Simulation summary

formula; symmetry; theory; result
CaLuC4; C2/m; DFT-r2SCAN; "least plasma energy over polarisations 2.62 eV; share of sunlight that a flat surface absorbs 46 %; plasmonic quality −ε1/ε2 at 633 nm 1.43; reflectance at 633 nm 70 %; transmittance of daylight through a film 10 nm thick 82 %"
zinc-blende BePo; F-43m; DFT-r2SCAN; bulk modulus 51 GPa
rubidium hafnium bromide (Rb2HfBr6); P63mc; r2SCAN+rVV10; "hole mass in the heaviest direction 2.57 mₑ; holes' distance to the next band at their edge 0.02 eV; electrons' least distance to the next band, among the states near their edge 0.00 eV; holes' least distance to the next band, among the states near their edge 0.00 eV; mean mass of the heavier carrier 2.90 mₑ; ratio of the heavier carrier's mean mass to the lighter one's 1.25"
lithium germanide (Li3Ge); P63/mmc; DFT-r2SCAN; calculated band gap 0.0 eV